α-AlF3(01-12) at its fivefold site, ligand transfer F* + SiCl2(CH3)2 → Cl* + SiFCl(CH3)2, which hands Cl to a top Al atom (originally bonded to 5 F), 1.92 nm² cell; ωB97M-V//r²SCAN+rVV10 (remark: not checked against measurements); energy of the most strongly bound state found (relative to the separated reactants) -1.72 eV
gas-phase dissociative ionization e⁻ + MnCp(C2H4)(CO)2 → Mn(C2H4)(CO)2 + Cp⁺ + 2 e⁻; r²SCAN-D4//ωB97X-D3(BJ) (remark: not checked against measurements; the double hybrid and the other functionals disagree); thermochemical threshold energy at 0 K 11.95 eV